DFT results

At the GAM level, Ge$_\text{Si}$ in Cu$_{2}$HgSiSe$_{4}$ in Pmn2$_{1}$, no. 31 (1 out of 4) shows a substitutional energy of 0.22 eV.
According to MACE-MPA-0 (machine-learned potential), Nb$_\text{Ti}$ (8-fold site) in Ti$_{6}$MoCo$_{5}$ in Immm, no. 71 (1 out of 12) has a substitutional energy of 0.69 eV.
At the PBEsol level, Si$_\text{P}$ (site 4 of 5) in In$_{4}$Al$_{2}$NP$_{5}$ in Pm, no. 6 (1 out of 10) shows a substitutional energy of 1.75 eV.
According to PBEsol, Hf$_\text{Y}$ in ThSi2-type yttrium disilicide (1 out of 10) has a substitutional energy of 1.37 eV.
At the HSE06 level, P$_\text{S}$ in silver copper sulfide in Cmcm, no. 63 (1 out of 8) (remark: doubtful: it includes the strain energy of another functional's geometry) shows a substitutional energy of 1.26 eV.
According to AM05, Sb$_\text{Ti}$ in n = 2 Ruddlesden–Popper Sr$_{3}$Ti$_{2}$O$_{7}$ (1 out of 8) (remark: doubtful: it includes the strain energy of another functional's geometry) has a substitutional energy of 7.48 eV.
According to HSE06, Se substituting for Te in TeO2 in C2/c (1 in 8) (remark: doubtful: it includes the strain energy of another functional's geometry) has a substitutional energy of 1.31 eV.
At the OFR2 level, P$_\text{Si}$ (site 8 of 10) in SnGeSi$_{10}$ in Pmm2, no. 25 (1 out of 20) (remark: doubtful: it includes the strain energy of another functional's geometry) shows a substitutional energy of 0.16 eV.
At the PBEsol level, In substituting for Ga in GaAl5 in P-6m2 (1 in 4) shows a substitutional energy of 0.50 eV.
At the optB88-vdW level, Hg$_\text{Ga}$ in Sr$_{3}$Ga$_{2}$P$_{4}$ in C2/c, no. 15 (1 out of 8) (remark: doubtful: it includes the strain energy of another functional's geometry) shows a substitutional energy of 1.71 eV.
According to r²SCAN, Al$_\text{Mg}$ in MgZr$_{4}$Cu in P4/mmm, no. 123 (1 out of 4) has a substitutional energy of -0.65 eV.
According to OFR2, O$_\text{C}$ in HfZrC in P3m1, no. 156 (1 out of 9) has a substitutional energy of -3.30 eV.
According to r²SCAN, Sn substituting for Sb in Ti4C2SbP in P-6m2 (1 in 4) has a substitutional energy of -0.22 eV.
According to r2SCAN+SOC, B$_\text{C}$ in Ti$_{2}$RhC in R$\bar{3}$m, no. 166 (1 out of 7) (remark: doubtful: it includes the strain energy of another functional's geometry) has a substitutional energy of 1.46 eV.
According to TM, Sb$_\text{Al}$ in chalcopyrite copper aluminum disulfide in I$\bar{4}$2d, no. 122 (1 out of 8) (remark: doubtful: it includes the strain energy of another functional's geometry) has a substitutional energy of 3.48 eV.
According to PBEsol+D3(BJ), Sn$_\text{Mg}$ (12-fold site) in magnesium heptaboride in C2/m, no. 12 (1 out of 8) (remark: doubtful: it includes the strain energy of another functional's geometry) has a substitutional energy of 5.24 eV.
At the rVV10 level, S$_\text{Se}$ (3-fold site) in Sb$_{3}$Se$_{4}$ in R$\bar{3}$m, no. 166 (1 out of 16) shows a substitutional energy of -0.10 eV.
According to rev-vdW-DF2, Sb$_\text{Te}$ (site 1 of 2) in W$_{2}$S$_{2}$SeTe in P3m1, no. 156 (1 out of 8) (remark: doubtful: it includes the strain energy of another functional's geometry) has a substitutional energy of 0.62 eV.
At the PET-OMAD-S (machine-learned potential) level, N$_\text{As}$ in chalcopyrite cadmium silicon arsenide in I$\bar{4}$2d, no. 122 (1 out of 16) shows a substitutional energy of -0.09 eV.
At the PET-OMAD-S (machine-learned potential) level, Ta$_\text{Hf}$ in HfPd$_{4}$Al$_{3}$ in R$\bar{3}$m, no. 166 (1 out of 4) shows a substitutional energy of 1.39 eV.
At the HSE06 level, Si$_\text{Al}$ in ZrCu$_{4}$Al in F$\bar{4}$3m, no. 216 (1 out of 4) shows a substitutional energy of 1.09 eV.
According to HSE06, S substituting for O (site 2 of 3) in Sr2MnGe2O7 in P-421m (1 in 28) (remark: doubtful: it includes the strain energy of another functional's geometry) has a substitutional energy of 1.96 eV.
At the PBEsol level, Sb$_\text{Bi}$ in NaBiZr$_{2}$O$_{6}$ in R3, no. 146 (1 out of 4) shows a substitutional energy of 0.15 eV.
At the WC level, Au substituting for Pd in Zr2PdAl3 in P63/mmc (1 in 6) (remark: doubtful: it includes the strain energy of another functional's geometry) shows a substitutional energy of 0.28 eV.